Calculated properties

RuAgZnSn in #216 (keeping the RuRhZnSn lattice) was studied in DFT-r2SCAN (remark: doubtful: differences from other cells or methods may come from unequal k-meshes, smearings or other settings; without LO-TO splitting), where its highest optical phonon frequency at Γ equals 205 cm⁻¹.
laitakarite (Bi4Se3) in #166 (uniaxial strain ε = -4.5% along [1-100]) was studied in r2SCAN+D3(BJ), where its lowest optical-branch frequency at the BZ center (negative for an imaginary mode) equals 21.66 cm⁻¹.
Within DFT-HSE06, HfMoCu in P4/nmm is found to have an elastic modulus C33 of 277.6 GPa, an elastic modulus C44 of 74.19 GPa, a Poisson's ratio (Voigt–Reuss–Hill average) of 0.290, a longitudinal wave speed c_L in a polycrystal of 4.931 km/s, a polycrystalline shear wave velocity of 2.681 km/s and a Θ_D (elastic) of 351.7 K.
CsCl-type PdIn ((111)-plane biaxial strain: -2%) was studied in r2SCAN+rVV10, where its electronic DOS in a window of about ±0.2 eV centered on the Fermi energy equals 0.302 states/eV per atom, its mean Fermi speed equals 11.40 10⁵ m/s, its strain-induced change in total energy equals 10.21 meV per atom and its mean in-plane normal stress in the tension-positive convention equals -5.057 GPa.
Hf2TaIn in #123 was studied in DFT-PBEsol (remark: without LO-TO splitting), where its highest optical phonon frequency at Γ equals 163 cm⁻¹.
Hf2CoPdGe2 in #156 was studied in MACE-MPA-0 (machine-learned potential), where its E_form equals -0.68 eV atom⁻¹.
Ti2MoAlN2 in #44 (at a pressure of 4 GPa) was studied in DFT-PBEsol, where its electronic DOS in a window of about ±0.2 eV centered on the Fermi energy equals 0.636 states/eV per atom.
Within DFT-r2SCAN, Ge3P4 in P-43m is found to have a lattice parameter a of 5.225 Å, a mass per unit volume of 3.979 g/cm³ and a mean nearest-neighbour (NN) spacing of 2.356 Å.